With CCSD(T)//ωB97X-D3(BJ), we obtain for the gas-phase dissociative electron attachment e⁻ + AlMe3(py) → AlMe3⁻ + pyridine (py: pyridine) (remark: not checked against measurements) a thermochemical threshold at 0 K of 1.18 eV. Calculations on a surface Mo atom (bonded to 10 Mo, and to C and Al of the adsorbate; 0.2 Å above the adsorbate-free surface's top heavy atom) beside the adsorbed product of the step AlHMe2 → AlMe2* + H* on Mo(110) (clean surface) (adsorbate coverage of 0.89 per nm²) with PBEsol ΔSCF on r2SCAN+rVV10 geometries (remark: its lab check passed, but had no case like this; the product may have lower forms) yield a BE(Mo 3d5/2) relative to the Fermi edge with single-line experimental calibration of 227.89 eV and a Mo 3d5/2 binding energy shift relative to the substrate peak of -0.01 eV. With harmonic transition-state theory on rev-vdW-DF2, we obtain for H2(ads) → 2 H(ads) on Al/Sc-terminated Al3Sc(111), Cl precoverage 8.6 nm⁻² (supercell area of 1.16 nm²) (remark: this method missed its lab check on clean surfaces' barriers) a log10 kf(200 °C) in s⁻¹ of 4.5, a log10 kf(300 °C) in s⁻¹ of 5.3, a log10 kf(400 °C) in s⁻¹ of 5.9, a log₁₀(k_−1/s⁻¹), reverse step, per site with θ = 1 for each reacting adsorbate, T = 300 °C of 4.4 and a base-10 logarithm of the reaction probability per incident gas molecule at 300 °C, if not blocked by the layer of -6.0. With PW6B95-D3(BJ)//ωB97X-D3(BJ), we obtain for the gas-phase protolysis Pt(CH3)3Cp + CH3OH → Pt(CH3O)(CH3)3 + CpH (remark: the same calculation in ωB97M-V missed its lab check on transition metals' reaction enthalpies) a ΔrH(298 K) of 145.1 kJ/mol. Calculations on C on Si's site next to Pt on Si's site in diamond cubic Si (Fd-3m) (net spin 0 μB at charge 0 and 1 μB at charge -1) with hybrid DFT (HSE06) (remark: such energies were too low in their lab check) yield an Eem^vert (e⁻ capture, initial q = 0) of 0.09 eV, a vertical photoionisation energy for electron release from charge state -1 of 0.31 eV, a vertical emission energy for radiative capture of a hole by the defect in charge state -1 of 0.83 eV and a vertical hole photoionization energy of the defect in charge state 0 of 1.05 eV. With DFT (r2SCAN), we obtain for cubic trimolybdenum silicide (Pm-3n, No. 223) (Cr3Si structure, sheared on the (001) plane in the [110] direction, all other stresses zero) an E_strain at shear strain γ = 1.4% of 1.1 meV atom⁻¹, an E_strain at shear strain γ = 3.5% of 6.6 meV atom⁻¹, an E_strain at shear strain γ = 7% of 26.4 meV atom⁻¹, an E_strain at shear strain γ = 10.5% of 59.0 meV atom⁻¹, an E_strain at shear strain γ = 14% of 103.4 meV atom⁻¹ and an E_strain at shear strain γ = 17.5% of 158.0 meV atom⁻¹. With hybrid DFT (HSE06), we obtain for a Na–H defect pair (Na_Zn–H_i) in sphalerite (zinc sulfide) (most stable geometry for each charge state) (remark: the pair may not be bound; not checked against measurements) a lowest eigenvalue of the elastic dipole tensor in charge state -2, with the Fermi level at the VBM (positive for lattice expansion) of 7.2 eV, a middle principal elastic dipole moment at charge -2, Fermi level at VBM (sign convention: positive expands the crystal) of 7.3 eV and a maximum principal elastic dipole, charge -2, EF − E_VBM = 0 (positive for expansion) of 9.3 eV. Calculations on an Al–F defect pair (Al_Sn–F_O) in rutile tin dioxide (P42/mnm, No. 136) (charge +1, spin 1/2, about Cs symmetry, nucleus: O with 1 Al at 1.93 Å and 2 Sn at 2.09 to 2.11 Å, 2.66 Å from the atom with the most spin, mean of 2 alike) with r2SCAN on HSE06 geometries (remark: in a test radical the isotropic part was over 25% off the all-electron value) yield an isotropic ¹⁷O hyperfine constant A_iso of -11.6 MHz and a uniaxial hyperfine constant b of the oxygen-17 nucleus (A∥ = a + 2b) of -13.5 MHz. Calculations on *C2H2 → *CHC + *H on Ni2Al3(10-11) (Al-terminated) with r2SCAN+rVV10//rev-vdW-DF2 (remark: the same calculation in rev-vdW-DF2 missed its lab check) yield a forward activation barrier from the adsorbed reactant of 1.61 eV and a TS energy vs. gas-phase reactant of -1.48 eV. Calculations on N2O on unpassivated, bare Al(111) (undissociated, 0.91 molecules/nm²) with r2SCAN+rVV10 (remark: this method missed its lab check; at best metastable, as a reacted form is lower in r2SCAN+rVV10) yield an Ead (negative values indicate attraction to the surface) of -1.40 eV. Calculations on the reaction Sr-O + HF → Sr-F + H-O of one molecule with one Sr-O bond in glassy SrTiO3 (one Sr–O bond (2.66 Å, chosen for a low saddle-point energy), Sr under attack 7-fold coordinated by O, leaving O shared by 1 Ti and 3 Sr at 81°, 107° and 136° to the bond) with r2SCAN+rVV10 (remark: a learned potential made the glass; other bonds change too; the molecule falls apart with no barrier; the attacked bond doesn't fully break) yield a ΔE_ZPE for the reaction (starting from the free gas and the empty glass) of 0.08 eV. Calculations on the aqueous cleavage of the Ge-O bond of GeH(GeH3)2-OH (a cluster model of germanium) by water (+3 explicit H2O, pure H2O, associative) with r2SCAN-D4/SMD//B3LYP-D4 (remark: this method missed its lab check) yield a maximum Gibbs energy rise from the reactants or any minimum to a later transition state at 25 °C of 91.5 kJ/mol and a lg(k/s⁻¹) per bond from Eyring theory in pure H2O at 25 °C of -3.2. With binary-encounter-Bethe (BEB) theory on G0W0 levels//ωB97X-D3(BJ), we obtain for gaseous ReI5 (name: rhenium pentaiodide) (remark: not checked against measurements) a Maxwellian electron-impact ionization rate coefficient at Te = 2 eV of 2.5e-15 m³/s, a Maxwellian electron-impact ionization rate coefficient at Te = 3 eV of 1.6e-14 m³/s, a Maxwellian electron-impact ionization rate coefficient at Te = 5 eV of 8.2e-14 m³/s and a Maxwellian electron-impact ionization rate coefficient at Te = 10 eV of 3.3e-13 m³/s. Calculations on a F–Ta defect pair (F_O–Ta_Hf) in ordered Hf0.5Zr0.5O2 (Pc, No. 7) (alloy with ordered site occupancies, energetically preferred defect structure taken separately for each charge) with hybrid DFT (HSE06) (remark: the pair may not be bound; the supercell may bias an open shell's anisotropy; not checked against measurements) yield a ΔE^f (q = +1, EF = Ev, hydrostatic, ΔV/V0 = -1.5%) of -21 meV, a ΔE^f (q = +1, EF = Ev, hydrostatic, ΔV/V0 = +1.5%) of 15 meV, a ΔE_form (-2% biaxial strain, (001) plane, q = +1, EF at VBM) of -56 meV, a ΔE_form (+2% biaxial strain, (001) plane, q = +1, EF at VBM) of -6 meV, a ΔEf (q = +1, EF = E_VBM) at -1% strain under uniaxial stress along [100] of 5 meV and a ΔEf (q = +1, EF = E_VBM) at +1% strain under uniaxial stress along [100] of -6 meV. Calculations on an O atom (bonded to 1 Ga and 2 Zn; 3.53 Å from the defect) at an O vacancy holding one H (charge -1; as H on metal; the missing O was bonded to 1 Ga and 3 Zn; nearest metals Zn at 1.9 Å, Zn at 2.0 Å, Ga at 2.1 Å, Zn at 2.7 Å and Ga at 2.8 Å) in a-In–Ga–Zn–O with cation ratio In:Ga:Zn = 1:3:6 with HSE06 on r2SCAN geometries (remark: such values missed their lab check; a learned potential made the glass; metals trap two of the electrons, and in HSE06 such forms are almost never as stable as charge +1) yield a C_Q(¹⁷O) of 4.99 MHz. Calculations on an O atom (bonded to 2 In and 2 Zn; to 2 In, 1 Ga and 2 Zn without the defect; 2.66 Å from the defect) at an O vacancy (charge +2; the missing O was bonded to 2 In and 2 Zn; nearest metals Zn at 2.2 Å, In at 2.5 Å, Zn at 2.6 Å, In at 2.7 Å and Zn at 3.6 Å) in a-In–Ga–Zn–O with cation ratio In:Ga:Zn = 3:1:1 with LAK on r2SCAN geometries (remark: such values missed their lab check; a learned potential made the glass) yield a C_Q(¹⁷O) of -1.67 MHz. Calculations on Mg on Al's site at the Al core of the 90° Shockley partial in AlAs (F-43m) (Burgers vector 1/6⟨112⟩, line along ⟨110⟩, glide plane (111), core structure: glide set, with the double-period reconstruction, one defect per 16.1 Å of line) with DFT (r2SCAN) yield a nearest-neighbor distance of Mg in bulk, q = -1 of 2.55 angstrom and a Löwdin partial charge of Mg in the bulk for the -1 charge state of 1.44 e. With LAK on r2SCAN geometries, we obtain for an O atom (neighbours In at 2.10 Å (which has 5 O), In at 2.16 Å (5 O), In at 2.20 Å (5 O), In at 2.62 Å (6 O); 2.66 Å from the defect) at an O vacancy holding one H (charge +1; as H on metal; the missing O was bonded to 2 In and 2 Zn; nearest metals Zn at 2.0 Å, In at 2.1 Å, Zn at 2.1 Å, In at 2.5 Å and Zn at 2.9 Å) in amorphous indium-zinc oxide (1:2 In:Zn) (remark: such values missed their lab check; a learned potential made the glass) a C_Q(¹⁷O) of -1.53 MHz and a quadrupolar asymmetry of 0.63. With HSE06 on r2SCAN geometries, we obtain for an O atom (bonded to 1 In and 3 Zn; 2.92 Å from the defect) at an O vacancy (charge +2; the missing O was bonded to 1 In and 3 Zn; nearest metals Zn at 2.1 Å, Zn at 2.1 Å, In at 2.5 Å, Zn at 2.8 Å and In at 3.3 Å) in amorphous indium-zinc oxide (1:3 In:Zn) (remark: such values missed their lab check; a learned potential made the glass) a C_Q(¹⁷O) of -2.91 MHz. With DFT (r2SCAN), we obtain for a S–Sn defect pair (S_Ge–Sn_Ge) in diamond-cubic germanium (experimental lattice constants, q = +2) a q_Bader(Ge) averaged over 2 atoms 3.1 Å from the defect center of 0.21 e, a mean Bader charge on the 2 Ge atoms in the lower-valued of 2 groups at 3.2 Å from the defect centre of -0.09 e, a net Bader charge of one germanium atom located 3.2 Å from the center of the defect, for the higher-valued of 2 kinds of site there of 0.22 e, a Bader charge of one Ge atom 3.3 Å from the defect center of -0.09 e, a q_Bader(Ge) averaged over 5 atoms 4.2 Å from the defect center of 0.00 e and a Bader charge of one Ge atom 5.0 Å from the defect center of 0.00 e. With DD-PBE0 on HSE06 geometries, we obtain for an In–Zr defect pair (In_Hf–Zr_Hf) in monoclinic hafnium oxide (P21/c, No. 14) (charge 0, spin 1/2, about C1 symmetry, nucleus: O with 2 Hf at 2.07 to 2.11 Å, 1 O at 2.33 Å and 1 In at 2.49 Å, with the most spin) an isotropic ¹⁷O hyperfine constant A_iso of -45.0 MHz, a uniaxial hyperfine constant b of the oxygen-17 nucleus (A∥ = a + 2b) of -96.9 MHz, a quadrupolar coupling constant χ of oxygen-17 of -11.6 MHz and a Voronoi atomic spin population ρ of 0.622 electrons. Calculations on rutile-phase TiO2 doped substitutionally with 1 Zn in place of Ti and interstitially with 2 H per 16 formula units (lowest-energy configuration in the search, zero-stress geometry, symmetry P-1) with DD-PBE0 on r2SCAN+rVV10 geometries (remark: not checked against measurements; the rutile cell can't hold a distortion that may lower it) yield a calculated VBM–CBM gap of 3.31 eV. Calculations on a C atom (in C6H18N3Ti; bonded to 3 H and N; one of 6 alike) of the adsorbed product of the step Ti(NMe2)4 → Ti(NMe2)3* + NMe2* on bare, unpassivated (110) GaAs (adsorbate coverage of 0.74 per nm²) with HSE06 ΔSCF on r2SCAN+rVV10 geometries (remark: not checked against measurements; the product may have lower forms) yield a C 1s core-level shift referenced to C with 3 H neighbours and one N neighbour in Ti(NMe2)4 vapour, averaged over 8 such atoms of -0.02 eV. Calculations on the gas-phase ion-pair formation e⁻ + GaCl2(iPr-amd) → GaCl2⁻ + iPr-amd⁺ (rearranged) + e⁻ (iPr-amd: N,N'-diisopropylacetamidinato) with PBE0-D3(BJ)//ωB97X-D3(BJ) (remark: not checked against measurements) yield a thermochemical threshold at 0 K of 6.77 eV.